Simulation summary

compound; space group; theory; 11 component of the elastic stiffness tensor in Voigt notation [GPa]; 12 component of the elastic stiffness tensor in Voigt notation [GPa]; 13 component of the elastic stiffness tensor in Voigt notation [GPa]; 33 component of the elastic stiffness tensor in Voigt notation [GPa]; 44 component of the elastic stiffness tensor in Voigt notation [GPa]; 66 component of the elastic stiffness tensor in Voigt notation [GPa]
MgEu2Si2O7; P-421m; r²SCAN; 160; 74.4; 61.3; 150; 43.7; 55.9